Simulation summary

At the HSE06 level, Cs1 H6 Ir1 Pb1 (space group P3m1) shows a calculated Eg^dir of 3.14 eV, a calculated energy gap including spin-orbit interaction of 2.74 eV and a calculated direct gap Eg,dir with spin-orbit coupling included of 2.97 eV. According to r2SCAN+U, Fr1 Ni1 O9 P3 (space group R32) has a me* of 28.00 mₑ. At the r2SCAN level, F7 Hg2 Rb3 (space group I4/mmm) shows a ⟨V_Bader⟩(Rb) of 27.0 Å3, a ⟨V_Bader⟩(Hg) of 17.3 Å3 and a ⟨V_Bader⟩(F) of 16.6 Å3. According to r2SCAN, Ga3 La3 Rh2 (space group P-62m) has a worst-axis resistivity scaling figure of merit ρ0 × λ of 26.2 ×10⁻¹⁶ Ω m². According to r2SCAN+rVV10, TlEuI3 (space group Cmcm) has an E_form of -1.41 eV/atom. According to r2SCAN+rVV10, As2 Sb3 Se1 Y6 (space group C2/m) has an E_form of -1.67 eV/atom. According to r2SCAN, Ir1 Pd3 Y4 (space group P4/mmm) has an E_form of -0.89 eV/atom. At the HSE06 level, As2 Ca1 O8 Zr1 (space group I-4m2) shows a calculated electronic band gap of 5.74 eV.